Simulation summary

Task: estimate the r²SCAN+D4 result for LiCsTeCl6 [P312].
Answer: wavenumber of the lowest-lying optical phonon at the Brillouin zone centre (negative if imaginary) 37.91 cm⁻¹, mean clamped-ion dielectric constant 2.920, isotropically averaged refractive index n(λ → ∞) 1.709 and optical birefringence (extraordinary minus ordinary) -0.117

Task: estimate the MACE-MPA-0 (machine-learned potential) result for Ce2O2Se [P-3m1] (on the lattice of Ce2O2S).
Answer: wavenumber of the lowest-lying optical phonon at the Brillouin zone centre (negative if imaginary) 109.3 cm⁻¹

Q: What does SOGGA give for rock-salt ScS [Fm-3m] (-2.25% uniaxial strain along [001])?
A: The wavenumber of the lowest-lying optical phonon at the Brillouin zone centre (negative if imaginary) is 326.8 cm⁻¹.

Task: estimate the r2SCAN meta-GGA result for SiGe [R3m].
Answer: wavenumber of the lowest-lying optical phonon at the Brillouin zone centre (negative if imaginary) 48.27 cm⁻¹, mean phonon thermal conductivity κph at a temperature of 300 K 95.79 W/m·K, 300 K lattice thermal conductivity (LTC) transverse to the c axis 105.3 W/m·K, c-axis lattice thermal conductivity at room temperature 76.71 W/m·K and isotopically pure lattice thermal conductivity κ_pure at room temperature, averaged over x, y and z 135.7 W/m·K

Task: estimate the GFN1-xTB (tight binding) result for AlGa3NAs3 [Pm] (under biaxial strain of -0.5% in the (001) plane).
Answer: wavenumber of the lowest-lying optical phonon at the Brillouin zone centre (negative if imaginary) 39.56 cm⁻¹

Task: estimate the DFT (PBEsol) result for AlZnCu4 [C2/m].
Answer: wavenumber of the lowest-lying optical phonon at the Brillouin zone centre (negative if imaginary) 123.3 cm⁻¹

Q: What does PET-MAD-S 1.6 (machine-learned potential) give for Al2GaIn2Sb5 [R3m]?
A: The wavenumber of the lowest-lying optical phonon at the Brillouin zone centre (negative if imaginary) is 28.11 cm⁻¹, the mean phonon thermal conductivity κph at a temperature of 300 K is 13.71 W/m·K, the 300 K lattice thermal conductivity (LTC) transverse to the c axis is 15.90 W/m·K, the c-axis lattice thermal conductivity at room temperature is 9.324 W/m·K and the isotopically pure lattice thermal conductivity κ_pure at room temperature, averaged over x, y and z is 13.86 W/m·K.

Task: estimate the DFT (PBEsol) result for Zn3HgBeS3Te2 [Cm].
Answer: wavenumber of the lowest-lying optical phonon at the Brillouin zone centre (negative if imaginary) 23.73 cm⁻¹